Calculated properties

r2SCAN-D4//ωB97X-D3(BJ) predicts that the association complex formed by WH2Cl3 and BH3 in the gas phase before they exchange ligands to yield WH3Cl2 and BH2Cl (total electron spin 1/2) (remark: not checked against measurements; a structure keeps a stray imaginary mode; strong spin-orbit coupling is left out) has an enthalpy minus the summed enthalpies of the isolated reactants, all at 298 K of -128.1 kJ mol⁻¹.

RPBE gives zinc at the coincidence-lattice interface of rhodium (111) with the nitrogen-terminated (111) face of TiN (solute coverage 1 atom per 1.00 nm², 16:13 coincidence cell, 13.9° rotation, TiN strained -0.4% and -0.4%) (remark: the same calculation in r2SCAN missed its lab check; an idealized interface, with no sites tried inside the TiN) a solute-induced change in the work of separation per solute atom in the Rice-Wang model, solute on the Rh side after fracture (negative = embrittling) of -0.22 eV.

HSE06 on r2SCAN+rVV10 geometries predicts that polar orthorhombic (Pca21) Hf0.5Zr0.5O2 with Mg on 6.25% of the cation sites and compensating vacancies on 3.12% of the O sites ((111) film at 0% biaxial strain, one quasi-random Hf15Zr15Mg2O62 cell, lowest unconstrained path found for polarization reversal in 32 formula units) has a theoretical band gap (at the transition state) of 5.6 eV.

r2SCAN+rVV10//rev-vdW-DF2 gives the reaction Rh(CH2CHCHCH2)(Cp)* → Rh(CH2CHCHCH2)* + (Cp)* on Rh(111) precovered with 12.7 H per nm² (simulation cell of 1.57 nm² in the surface plane) (remark: the same calculation in rev-vdW-DF2 missed its lab check on clean surfaces' barriers; the slab's lower magnetic state isn't used; the top lies below the separated reactants or products) a TS energy vs. gas-phase reactant of -2.35 eV and a difference in gas-referenced transition-state energy between the covered and clean surfaces (covered − clean) of 0.94 eV.